Calculated properties

LDA gives IrInO4 in P21/c an average DOS within approximately ±0.4 eV of the Fermi level of 0.529 states/eV per atom.